First-principles data

| formula | symmetry | system | functional | result |
|---|---|---|---|---|
| KAgO2 | Pmmm | -2% biaxial strain in the (001) plane | SCAN | average volume per atom 15 Å³/atom |
| CrZrSb | Pnma | uniaxial strain ∥ [010]: +1.6% | r2SCAN meta-GGA | longest Cr–neighbour distance in the first coordination sphere 3.295 Å; mean lateral strain ε_lat -0.562 % |